DFT results

orthorhombic CaAu2GeS4 (I222); r2SCAN+rVV10; electron mass within layers: 0.25 m_e; electron density of states mass: 0.33 m_e; effective density of conduction states at 300 K: 4.7e+18 per cm³; distance to the next conduction band: 1.40 eV; hole mass: 0.55 m_e; hole mass within layers: 0.60 m_e
orthorhombic B2O3 (diboron trioxide) (P212121); r²SCAN; mean Bader charge (B): 2.44 e; mean Bader charge (O): -1.63 e
tetragonal MnIr3 (I4/mmm); r²SCAN; permittivity at 633 nm (ε1): -9.7; permittivity at 633 nm (ε2): 40
triclinic CsPaCl14 (P1); r2SCAN+rVV10 shifted to the HSE06 gap; refractive index at long wavelengths: 2.05; electronic permittivity: 4.21; refractive index at 589 nm: 2.22; birefringence at long wavelengths: 0.400; birefringence at 589 nm: 0.547; onset of direct absorption at 1 per μm: 2.65 eV
K2PtH4 (P42/mnm); r2SCAN+SOC; valence spin splitting: 0.00 meV; valence spin splitting coefficient α: 0.00 eV Å; conduction spin splitting: 0.00 meV; conduction spin splitting coefficient α: 0.00 eV Å
tetragonal ordered Hf0.5Ti2.5In (I4/mmm); r²SCAN; electrons per atom (filled shells, In 5p): 2.6; band centre from the Fermi level (filled shells, In 5p): -2.55 eV
hexagonal TiCo6Sn6 (P6/mmm); r²SCAN; shear modulus: 66.8 GPa; Young's modulus: 171 GPa; Poisson ratio: 0.28; density: 8.90 g/cm³; hydrostatic bulk modulus: 130 GPa; universal anisotropy index: 0.26
triclinic Tl2InVF6 (P-1); r2SCAN+U; electron mass (at 12° from c): 7.2 m_e; electron mass (at 12° from the normal to the ac plane): 12 m_e